DFT results

r2SCAN ΔSCF on r2SCAN+rVV10 geometries run on hydroxylated m-HfO₂(001) at a bridging OH coverage of 7.6 nm⁻², C atom (in C2H5Zn; bonded to 2 H, C and Zn) of the adsorbed product of the step O-H* + ZnEt2 → O-ZnEt* + C2H6, coverage 0.95 per nm² (remark: its lab check passed, but had no case like this; the product may have lower forms) finished: BE(C 1s) relative to E_vac of the surface prior to adsorption (single-line experimental calibration) = 288.43 eV